Calculated properties

When the reaction Hf(MeCp)2Me(OMe) → Hf(MeCp)2Me* + OMe* (Hf(MeCp)2Me(OMe) = methoxo(methyl)bis(methylcyclopentadienyl)hafnium) on clean (110) surface of molybdenum (A = 1.12 nm² per cell) is calculated with rev-vdW-DF2//r2SCAN+rVV10 (remark: r2SCAN+rVV10 missed its lab check on barriers; a higher saddle may lie on the way; crowded by its periodic images; the adsorbed molecule has a nearly broken bond), the activation barrier (from the adsorbed state) is 0.66 eV.

We ran transition-state theory on optB88-vdW//r2SCAN+rVV10 on the reaction O-H* + Hf(NMe2)4 → O-Hf(NMe2)3* + HNMe2 (Hf(NMe2)4 = tetrakis(dimethylamido)hafnium) at a full inhibitor layer of aniline (bound by aniline + OH* → C6H6N* + H2O; 2.3 per nm²) on hydroxylated monoclinic ZrO2 (-111) surface with a bridging OH density of 4.5 nm⁻² (lateral cell area 1.33 nm², under 10 Pa of gas) (remark: not checked against measurements; from a constrained structure, not a true saddle; the top may be a constrained point on the way into the layer; with estimated vibrations) and found that its Arrhenius activation energy of the reaction from the adsorbed state (250 °C) is 0.36 eV, its log10 of the rate constant of the reaction from the adsorbed state in s⁻¹ (250 °C) is 8.6, its log10 of the reverse rate constant in s⁻¹ (250 °C) is 11.1 and its log10 of the reaction probability per collision (250 °C) is -0.2.

When a neutral B atom interacting with a neutral Ir atom in vacuum (head-on approach along the lowest potential curve found, at the stated c.m. energy) is calculated with scalar-relativistic MP2 (remark: not checked against measurements; lacks spin-orbit coupling, which matters here), the distance of closest approach (at 1 eV) is 1.295 Å, the distance of closest approach (at 3 eV) is 1.258 Å, the distance of closest approach (at 10 eV) is 1.166 Å, the distance of closest approach (at 30 eV) is 1.022 Å, the distance of closest approach (at 100 eV) is 0.820 Å and the distance of closest approach (at 300 eV) is 0.618 Å.

When a C-for-Mo substitution (CMo) in 2H-molybdenum diselenide (P63/mmc) is calculated with r2SCAN+rVV10 with HSE06 band edges, the transition level above valence band (+1/0) is 0.24 eV, the transition level below conduction band (+1/0) is 1.15 eV, the transition level above valence band (0/-1) is 0.49 eV and the transition level below conduction band (0/-1) is 0.90 eV.

When the nitrogen-oxygen complex with each atom occupying its own nickel vacancy in an off-centre position in nickel monoaluminide (Pm-3m) (CsCl-type structure, 108-site supercell) is calculated with r²SCAN (remark: the two sharing one site, which wasn't tried, may be lower), the N-O distance (in the most stable configuration found) is 2.72 Å.

When half-Heusler NiZnSb (after r2SCAN structural relaxation) is calculated with PBEsol + Boltzmann transport with a constant mean free path (remark: not checked against measurements), the transverse orbital magnetoresistance Δρ/ρ (averaged over three axes, with field times mean free path at 100 T nm) is 0.66 %, the transverse orbital magnetoresistance Δρ/ρ (averaged over three axes, with field times mean free path at 1000 T nm) is 20 %, the longitudinal orbital magnetoresistance Δρ/ρ (averaged over three axes, with field times mean free path at 100 T nm) is 0.69 % and the longitudinal orbital magnetoresistance Δρ/ρ (averaged over three axes, with field times mean free path at 1000 T nm) is 17 %.

We ran harmonic transition-state theory on r2SCAN+rVV10//rev-vdW-DF2 on the Langmuir–Hinshelwood step H2* + Cl* → HCl* + H* on Si-terminated CoSi2(111) (remark: the same calculation in rev-vdW-DF2 missed its lab check on barriers) and found that its log10 of the forward rate constant in s⁻¹ (200 °C, per site at unit coverages) is -2.0, its log10 of the forward rate constant in s⁻¹ (300 °C, per site at unit coverages) is 0.0, its log10 of the forward rate constant in s⁻¹ (400 °C, per site at unit coverages) is 1.4 and its log10 of the backward rate constant in s⁻¹ (300 °C, per site at unit coverages) is 5.8.

We ran LDA on tetragonal HfO2:Lu,Nb (P42/nmc, 3.12% Lu and 3.12% Nb relative to all cations) (zero external stress, random alloy modelled by one Hf30LuNbO64 SQS) (remark: not checked against measurements) and found that its mean optical permittivity is 5.26.

When planar-constrained hexagonal h-ZnO with 8.33% of the cations replaced by Ca (zero external stress, random alloy modelled by one Zn44Ca4O48 SQS) is calculated with LDA (remark: not checked against measurements), the energy relative to the wurtzite phase is 104.5 meV per formula unit.

We ran HSE on interstitial Si in diamond cubic Si (Fd-3m) (charge +1, spin 1/2, about C3v symmetry, nucleus: Si with 4 Si at 2.35 to 2.37 Å, 4.49 Å from the atom with the most spin, mean of 3 alike) (remark: this charge is never the stable one; the isotropic part lacks core polarization) and found that its isotropic ²⁹Si hyperfine coupling a is -59.9 MHz and its axial ²⁹Si hyperfine coupling b (A∥ = a + 2b) is -2.45 MHz.

We ran LAK + Boltzmann transport with a constant mean free path on CaAuIn (Pnma) (r²SCAN meta-GGA geometry, axes labelled c, a, b from longest to shortest) (remark: not checked against measurements) and found that its transverse orbital magnetoresistance Δρ/ρ (averaged over three axes, with field times mean free path at 100 T nm) is 2.3 %, its transverse orbital magnetoresistance Δρ/ρ (averaged over three axes, with field times mean free path at 1000 T nm) is 50 %, its longitudinal orbital magnetoresistance Δρ/ρ (averaged over three axes, with field times mean free path at 100 T nm) is 1.0 % and its longitudinal orbital magnetoresistance Δρ/ρ (averaged over three axes, with field times mean free path at 1000 T nm) is 18 %.

When the gas-phase reaction W(SiMe3)F5 → WF5 + SiMe3 is calculated with a collision-limit estimate on r2SCAN-D4//PBE0-D3(BJ) (remark: not checked against measurements), the log10 of an upper bound on the high-pressure rate constant in s⁻¹ (200 °C) is -1.7, the log10 of an upper bound on the high-pressure rate constant in s⁻¹ (300 °C) is 2.1 and the log10 of an upper bound on the high-pressure rate constant in s⁻¹ (400 °C) is 4.7.

We ran HISS on Au on Si's site in 4H-SiC (P63mc) (on the hexagonal site of Si, net spin 2 μB at charge -1 and 1 μB at charge -2) and found that its mass-weighted displacement ΔQ between the charge states (-1/-2) is 1.21 amu^½ Å and its largest displacement of an atom between the charge states (-1/-2) is 0.07 Å.

When aqueous-phase silicon–nitrogen bond scission by HF in silicon oxynitride modeled as the Si(OSiH3)(NH2)2-NHSiH3 cluster (microsolvated by 3 extra waters, 1 mol/L etchant, associative route, not the most favorable path found) is calculated with LC-ωPBE-D3(BJ)/SMD//B3LYP-D4 (remark: this method missed its lab check; ωB97M-V's Si-N barriers are far below those from measured etch rates), the Gibbs energy barrier at 25 °C (largest rise from the reactants or any minimum reached first) is 71.3 kJ/mol.

When the gas-phase dissociative electron attachment e⁻ + ZrF4(AsH3) → ZrF3(AsH3) + F⁻ is calculated with r2SCAN-D4//ωB97X-D3(BJ) (remark: not checked against measurements), the thermochemical threshold energy at 0 K is 3.40 eV.

When the gas-phase reaction Nb(NtBu)Cl3 → Nb(NtBu)Cl2 + Cl is calculated with a collision-limit estimate on PBE0-D3(BJ) (remark: not checked against measurements), the log10 of an upper bound on the high-pressure rate constant in s⁻¹ (200 °C) is -30.6, the log10 of an upper bound on the high-pressure rate constant in s⁻¹ (300 °C) is -22.1 and the log10 of an upper bound on the high-pressure rate constant in s⁻¹ (400 °C) is -16.1.